Ta3CoAl2C (Fd-3m): calculated and measured properties

Lattice constant a. Calculations give 11.61 Å with DFT (PBE). In the lab it is 11.56 Å (eta (filled Ti2Ni type)).